r2SCAN meta-GGA gives Ca7Ge3N2 (Cmmm) a shear modulus of 39 GPa and a Young's modulus of 94 GPa. isotropic Eliashberg theory in r²SCAN gives YRu2Si2 (I4/mmm) a superconducting temperature by isotropic Eliashberg theory of 0.0 K. DD-RSH-CAM gives magnesium orthotitanate (C2/m) a calculated excess of the least direct gap over the band gap by DD-RSH-CAM of 0.00 eV. Boltzmann equation in r²SCAN+rVV10, with Ag's mass set to 197 predicts that GdAgTe2 (P-421m) (temperature: 300, mass of: Ag, mass: 197.0) (remark: without scattering by spins) has a lattice thermal conductivity along b at 300 K by the Boltzmann equation in r2SCAN, with one element's mass changed of 0.92 W/(m K) and a lattice thermal conductivity along c at 300 K by the Boltzmann equation in r2SCAN, with one element's mass changed of 0.82 W/(m K).